First-principles data

compound & space group & system & functional & remark & result \\
\hline
wurtzite gallium mononitride & - & P_N-Mn_Ga complex, in its lowest form at each charge & hybrid DFT (HSE06) & not checked against measurements & transition level above valence band (+2/+1) 0.49 eV; pressure coefficient of the transition level's height above the valence band (+2/+1) 0 meV/GPa; pressure coefficient of the transition level's depth below the conduction band (+2/+1) 38 meV/GPa \\
zirconium(IV) silicate (ZrSiO4) & I4_1/amd & N_i defect & hybrid DFT (HSE06) & a lower state may be missing; the guest may have taken a host atom's site; the host's gap may be too narrow; this method missed its lab check & transition level above valence band (-1/-3) 4.45 eV; transition level below conduction band (-1/-3) 2.01 eV \\
ordered ZnSe0.25S0.75 & P-43m & As_Zn defect, an ordered alloy & r2SCAN with HSE06 band edges & the host's gap may be too narrow & transition level above valence band (+1/0) 1.84 eV; transition level below conduction band (+1/0) 1.19 eV; transition level above valence band (0/-1) 2.46 eV; transition level below conduction band (0/-1) 0.57 eV \\
CuAu-I ordered In0.5Ga0.5As & P-4m2 & H_i-S_As complex, an ordered alloy, in its lowest form at each charge & DD-r2SCAN & the pair may not be bound; not checked against measurements & transition level above valence band (+2/0) 0.23 eV; pressure coefficient of the transition level's height above the valence band (+2/0) -31 meV/GPa; pressure coefficient of the transition level's depth below the conduction band (+2/0) 130 meV/GPa \\